Simulation summary

KInTe2 [I4/mcm], (101) surface, 8.5 Å film by HSE06@PBE => CBM depth below vacuum 3.18 eV
LaSbTe [P4/nmm], (101) surface, 7.9 Å film by DFT-LDA => CBM depth below vacuum 4.94 eV
NaO3Cl (001) surface [P21/m], 18.7 Å thick by DFT (PBEsol) => CBM depth below vacuum 1.73 eV
In5AsSb4 [I-4m2], (100) surface, 4.7 Å film by r2SCAN meta-GGA => CBM depth below vacuum 4.00 eV